Simulation summary

crystal, space group, method, remark, mixing enthalpy with respect to C2/m K4SiCN4 and C2/m Na4SiCN4 [meV per atom]
K2Na2SiCN4, Cm, DFT-HSE06, doubtful: it includes the strain energy of another functional's geometry, 45.38